| compound | case | theory | remark | desorption energy of the volatile etch product [eV] |
|---|---|---|---|---|
| alpha-AlF3 (01-12) slab with one surplus AlF3 formula unit on the surface | reaction Al(C2H5)3* → Al(C2H5)3(g) at the added Al atom (originally bonded to 5 F), in-plane supercell area: 1.92 nm2 | HSE06-D3(BJ)//r²SCAN+rVV10 | not checked against measurements; a state may be metastable | 2.15 |
| amorphous HfO2 with 6.7 F/nm² | reaction HfBr3* + F* → Hf vacancy + HfFBr3(g) at a top Hf atom (originally bonded to 5 F and 1 O), in-plane supercell area: 1.19 nm2 | HSE06-D3(BJ)//r²SCAN+rVV10 | not checked against measurements; a state may be metastable; one patch of a glass that a learned potential made; the surface is metastable, as it has a lower form | 4.18 |
| fluorinated α-Al2O3(0001), with 10.2 F per nm² | reaction Al(py)* + 3 F* → Al vacancy + AlF3(py)(g) (py = pyridine) at a top Al atom (originally bonded to 3 F and 3 O), in a rebuilt form of the surface, 1.37 nm² cell | ωB97M-V//r²SCAN+rVV10 | not checked against measurements; a state may be metastable; the starting site has a lower form; the surface has many rebuilt forms, and lower ones may exist | 5.12 |
| (100) surface of β-ZrF4 with one ZrF4 unit added | reaction Zr(CH3)3* + F* → ZrF(CH3)3(g) at the added Zr atom (originally bonded to 6 F), in-plane supercell area: 1.54 nm2 | rev-vdW-DF2//r²SCAN+rVV10 | not checked against measurements | 1.29 |